DFT results

- In3SbTe2 [I4/mmm]: r2SCAN (remark: without LO-TO splitting) highest zone-center phonon frequency 125 cm⁻¹
- Ba2Au3Si [Pmm2, No. 25]: r2SCAN bulk modulus 54 GPa
- VWCN [Pm], on the lattice of TaWCN: r2SCAN density of states within about 0.2 eV of the Fermi level 0.113 states/eV per atom
- InAl4N3As2 [I-4m2]: HSE06 volume 15.1 Å³ per atom